Computed values

Formula	Space group	Case	Method	Remark	Result
amorphous indium gallium oxide with an atomic In:Ga ratio of 1:1	-	O atom (bonded to 4 In; 3.70 Å from the defect) at an O vacancy (charge +2; the missing O was bonded to 3 In and 1 Ga; nearest metals In at 2.4 Å, In at 2.4 Å, Ga at 2.5 Å, In at 2.6 Å and Ga at 3.1 Å)	DFT (r2SCAN)	such values missed their lab check; a learned potential made the glass; includes a lasting rearrangement of the glass	quadrupole coupling C_Q of ¹⁷O -0.93 MHz; field-gradient asymmetry η 0.85
HfZrO4	Pc	Al on Zr's site next to interstitial H, net spin 0 μB at charge 0 and 1 μB at charge -1	hybrid DFT (HSE06)	one charge is never the lowest (negative U); such energies were too low in their lab check	vertical photoionization energy (electron release from charge -1) 1.33 eV
wurtzite AlN	P63mc	C on N's site next to Ca on Al's site, charge +1, spin 1/2, about Cs symmetry, nucleus: N with 4 Al at 1.85 to 1.90 Å, 2.82 Å from the atom with the most spin, mean of 2 alike	hybrid DFT (HSE06)	this charge is never the stable one	net p spin on the atom (in its PAW sphere) 0.045 electrons
hydroxylated (101) face of α-cristobalite SiO2 with 4.9 OH nm⁻² present as single silanols	-	band of the Si-O stretch of OH bonded to Si (mixed with the bend of OH bonded to Si; motion of the slab's own bonds; 5 modes per cell) at the reacting site before the step O-H* + Hf(MeCp)2Me(OMe) → O-Hf(MeCp)2(OMe)* + CH4, 1.6 nm² per periodic cell	rev-vdW-DF2	such values missed their lab check in r2SCAN+rVV10	harmonic wavenumber (intensity-weighted mean) 894 cm-1
gaseous SiFBrI2	-	name: bromofluorodiiodosilane	G0W0@ωB97X-D3(BJ)//ωB97X-D3(BJ)	not checked against measurements	binding energy of occupied level 12 (counted from the highest, with levels of like energy grouped) 21.6 eV; binding energy of occupied level 13 (counted from the highest, with levels of like energy grouped) 22.4 eV; binding energy of occupied level 14 (counted from the highest, with levels of like energy grouped) 25.0 eV; binding energy of occupied level 15 (counted from the highest, with levels of like energy grouped) 37.8 eV
amorphous multicomponent oxide with In, Ga and Zn cations in a mole ratio of 5:1:6	-	Zn atom (neighbours O at 1.92, 1.94, 2.00 and 2.03 Å; nearest metal Zn at 3.05 Å), defect-free, melt-quenched sample 5	HSE06 ΔSCF on r2SCAN geometries	not checked against measurements; a learned potential made the glass	core-level Zn 2p binding-energy shift (relative to its element's mean in the defect-free film) -0.37 eV
amorphous multicomponent oxide with In, Ga and Zn cations in a mole ratio of 2:3:1	-	In atom (neighbours O at 2.13, 2.13, 2.15, 2.15, 2.24 and 2.44 Å; nearest metal Zn at 3.02 Å; 4.35 Å from the defect) at an O vacancy holding one H (charge 0; as H on metal; the missing O was bonded to 1 In, 1 Ga and 1 Zn; nearest metals Ga at 1.9 Å, Zn at 2.0 Å, In at 2.1 Å, In at 3.2 Å and In at 3.2 Å)	DFT (r2SCAN)	a learned potential made the glass; it may ionize in a larger cell; this form is never the stable one in HSE06	net s spin on the atom (in its PAW sphere) 0.007 electrons; net p spin on the atom (in its PAW sphere) 0.000 electrons; net d spin on the atom (in its PAW sphere) 0.001 electrons
Co(0001) surface, no adsorbates or surface termination groups	-	reaction InMe3 → InMe2* + Me* (dissociative adsorption), in-plane supercell area 0.84 nm²	RPBE//r2SCAN+rVV10	not checked against measurements	reaction energy (from the separated reactants to the product) -0.83 eV; reaction energy (from the separated reactants to the product, at the best site found) -0.93 eV